We ran r2SCAN+rVV10 on orthorhombic Ag₃SeF₂ (011) [Immm] and found that its specific surface energy is 0.62 J/m². When the (110) surface of K2HgGeTe4 [I-42m] is calculated with r²SCAN, the specific surface energy is 0.21 J/m². When tetragonal ZrAuGa₂ (111) [P4/mmm] is calculated with r²SCAN, the specific surface energy is 1.36 J/m². When orthorhombic ordered FeGa₀.₅Al₀.₅ (011) [Pmmm] is calculated with r²SCAN, the specific surface energy is 1.53 J/m². When the (0001) surface of In2TeSe [R3m] is calculated with r²SCAN, the specific surface energy is 0.03 J/m². We ran r2SCAN+rVV10 on cubic Ti₆Ni₇Ga₁₆ (111) [Fm3̄m] (nonmagnetic calculation) and found that its specific surface energy is 1.71 J/m². We ran r²SCAN on Ta₄AlC₃ MAX phase (101̄0) and found that its specific surface energy is 2.17 J/m². When orthorhombic La₄PdO₈ (131) [Cmmm] is calculated with r2SCAN+U+rVV10 (remark: may be polar), the specific surface energy is 1.68 J/m².